DFT results

LAK on r²SCAN geometries gives an H atom (neighbours Ga at 1.86 Å (which has 4 O), In at 1.96 Å (5 O), In at 2.20 Å (5 O); nearest O at 2.46 and 2.52 Å) at an O vacancy holding two H (charge +2; as one H on metal and a hydroxyl; the missing O was bonded to 3 In and 1 Ga; nearest metals Ga at 2.0 Å, In at 2.1 Å, In at 2.2 Å, In at 2.4 Å and In at 3.6 Å) in amorphous InGaO_x (In/Ga = 3/1) (remark: such values missed their lab check, which had only other elements; a learned potential made the glass) a C_Q(²H) of -0.026 MHz and an electric-field-gradient (EFG) asymmetry η of 0.78. LAK on r²SCAN geometries gives an H atom (neighbours Zn at 1.61 Å (which has 3 O), Zn at 1.68 Å (3 O); nearest O at 2.59 and 2.74 Å) at interstitial H (charge -1; as H on metal; nearest metals Zn at 1.6 Å, Zn at 1.7 Å, Zn at 2.9 Å, Zn at 3.1 Å and Ga at 3.2 Å) in amorphous GaZnO_x (Ga/Zn = 1/2) (remark: such values missed their lab check, which had only other elements; a learned potential made the glass; usually not the lowest form at this charge) a C_Q(²H) of 0.069 MHz and an electric-field-gradient (EFG) asymmetry η of 0.48.